hydroxylated α-Al2O3(1-102) slab with a terminal OH density of 4.1 nm⁻² and a bridging OH density of 4.1 nm⁻², etch step *Al + *OH + HF(g) + HF(g) → *Al-F + HF(g) + H2O(g) (HF turning OH into H2O, with a second HF as the proton's relay), periodic slab with a lateral area of 1.22 nm² by rev-vdW-DF2//r2SCAN+rVV10 (remark: not checked against measurements) -> overall reaction energy (isolated reactants to isolated products) -0.51 eV, energy of the adsorbed products relative to the separated reactants -3.14 eV, energy change on desorption of both gaseous product molecules 2.63 eV
loss of a C atom from CNH2* to the Si/Ti-terminated Ti5Si3(0001) surface, leaving NH2* + C* by rev-vdW-DF2 (remark: not checked against measurements; the program warned about an electronic state; an adsorbed atom has sunk below the surface) -> reaction energy for separately adsorbed reactants and products -3.23 eV
otherwise H-covered Si(001)-2×1, reaction Ga(CH3)2* + H* → GaCH3* + CH4(g) (elimination from an adsorbed fragment; the group's CH3 leaves with the other site's H) at neighbouring atoms of two dimers in one row (Ge-Ga(CH3)2 and Ge-H), 2.36 nm² cell by r2SCAN+rVV10 (remark: not checked against measurements) -> reaction energy to the separated products 0.13 eV, energy change to the adsorbed products, before desorption -0.02 eV, volatile by-product desorption energy 0.15 eV
the reaction HCOOH* → COOH* + H* on Pt(111) by optB88-vdW//rev-vdW-DF2 (remark: not checked against measurements) -> reaction energy for separately adsorbed reactants and products -0.34 eV
reaction Al(C2H5)2(hfac)* → Al(C2H5)(hfac)* + C2H5* on Al/Cu-terminated η2-CuAl(001) (axes b < c < a), hfac: hexafluoroacetylacetonate by rev-vdW-DF2 (remark: this method puts whole depositions too far uphill) -> reaction energy for separately adsorbed reactants and products -0.71 eV
decomposition of adsorbed CHCCCHCO to adsorbed CHCCCH and adsorbed CO on the Ir(100) surface by RPBE//rev-vdW-DF2 (remark: not checked against measurements) -> reaction energy for separately adsorbed reactants and products -1.36 eV
GaN(10-10) with all top-layer Ga and N atoms singly terminated by NH2 and H, respectively, etch step *Ga + *NH + HF(g) + HF(g) → *Ga-F + *NH-H + HF(g) (HF splitting its H-F bond over Ga and NH, with a second HF as the proton's relay), periodic slab with a lateral area of 0.99 nm² by rev-vdW-DF2//r2SCAN+rVV10 (remark: not checked against measurements; other bonds change too) -> overall reaction energy (isolated reactants to isolated products) -0.29 eV
the reaction Al(CH3)3F* → Al(CH3)3* + F* on Al/Ru-terminated RuAl(110) by RPBE//rev-vdW-DF2 (remark: this method puts whole depositions too far uphill; a bond is so stretched that an adsorbate may be little more than its pieces) -> reaction energy for separately adsorbed reactants and products -0.14 eV
reaction Al(N(CH3)2)(EtCp)* → Al(EtCp)* + N(CH3)2* on Al-terminated Ni2Al3(10-11) by RPBE//rev-vdW-DF2 (remark: this method puts whole depositions too far uphill) -> reaction energy for separately adsorbed reactants and products -0.68 eV
reaction Al(C2H5)3Cl* + ZrCp2Cl* → Zr(C2H5)Cp2Cl* + Al(C2H5)2Cl* on Al-terminated D023-ZrAl3(110) by r2SCAN+rVV10//rev-vdW-DF2 (remark: this method puts whole depositions too far uphill) -> reaction energy for separately adsorbed reactants and products -0.07 eV
otherwise adsorbate-free Ge(001)-2×1 at −3.0% in-plane strain, reaction SiH2Cl* → SiH2* + Cl* (decomposition of an adsorbed fragment; the group's Cl moves to a surface Ge atom that is three or more bonds from its site, and its Si atom bonds to a surface Ge atom that is two bonds from its site) at the two atoms of one dimer (Ge-SiH2Cl and Ge-Cl), 2.41 nm² slab cell by r2SCAN+rVV10 (remark: not checked against measurements; the reference surface relaxed to a lower form) -> E_rxn to the product, at the best site located -0.05 eV
elementary step CF3CHO* + * → CF3CO* + H* on Rh(100) by RPBE//rev-vdW-DF2 (remark: not checked against measurements) -> reaction energy for separately adsorbed reactants and products -0.62 eV
SiH3CH3(ad) → SiH2CH3(ad) + H(ad) on Ni/Si-terminated NiSi(111) precovered with CH3 at 5.2 × 10¹⁴ cm⁻², simulation cell of 1.16 nm² in the surface plane by optB88-vdW//rev-vdW-DF2 (remark: not checked against measurements) -> reaction energy for separately adsorbed reactants and products 0.11 eV
the reaction NiCl2* → NiCl* + Cl* on Si-terminated NiSi2(111) precovered with 15.6 Si per nm², 1.15 nm² cell by RPBE//rev-vdW-DF2 (remark: this method puts whole depositions too far uphill; an adsorbed state may be short-lived; it may split as it lands) -> reaction energy for separately adsorbed reactants and products -0.44 eV
CH3CHNCH3* → CH3CNCH3* + H* on Al/Cu-terminated θ-CuAl2(101) by RPBE//rev-vdW-DF2 (remark: not checked against measurements) -> reaction energy for separately adsorbed reactants and products 0.05 eV
Si(110) with a single hydrogen atom chemisorbed on each first-layer silicon atom, etch step (*Si)(*SiH)SiI2 → the surface without it + SiI2(g) (SiI2 leaving; once the site has reacted with 1 HI), periodic slab with a lateral area of 1.25 nm² by r2SCAN+rVV10 (remark: not checked against measurements) -> ΔEr with products still adsorbed 0.35 eV